Zn3PCl3 in Pm, no. 6 was studied in HSE06 (remark: without LO-TO splitting), where its highest zone-center phonon frequency equals 403 cm-1. Sr4Au4As3P in Imm2, no. 44 (-1.5% biaxial strain parallel to (001)) was studied in MACE-MPA-0 (machine-learned potential) (remark: without LO-TO splitting), where its highest zone-center phonon frequency equals 268 cm-1. SnGeSe4 in C2/m, no. 12 (+1.5% biaxial strain parallel to (100)) was studied in BEEF-vdW (remark: without LO-TO splitting), where its highest zone-center phonon frequency equals 249 cm-1. Ca3LaFe4C4 in I4mm, no. 107 ((100)-plane biaxial strain: -1.5%, cell clamped out of plane) was studied in r²SCAN (remark: without LO-TO splitting), where its highest zone-center phonon frequency equals 639 cm-1.